Computed values

Within HSE06, the WAlO4(010) surface [Cmmm, No. 65] (slab thickness = 6.6 Å) is found to have a calculated band gap of 0.00 eV.